1. fcc caesium: r2SCAN meta-GGA volumetric mass density 1.77 g/cm^3; vs observed: Cs (bcc, Im-3m): density 1.873 g/cm³ (293.2 K)
2. Ba2Mg4AgIn3 (P-4m2): r2SCAN meta-GGA volumetric mass density 4.68 g/cm^3
3. cubic KYb3F10: r2SCAN meta-GGA volumetric mass density 6.74 g/cm^3
4. Ba4PdGa3 (Pmm2): r2SCAN meta-GGA volumetric mass density 5.28 g/cm^3
5. Y3Ir2 (I4/mcm): r2SCAN meta-GGA volumetric mass density 9.54 g/cm^3
6. U3TiSb5 (P6_3/mcm): r²SCAN+rVV10 volumetric mass density 10 g/cm^3
7. GaCr5S8 (Cm): r2SCAN meta-GGA volumetric mass density 3.80 g/cm^3
8. SrRhPdSn2 (P4/nmm): r2SCAN meta-GGA volumetric mass density 7.79 g/cm^3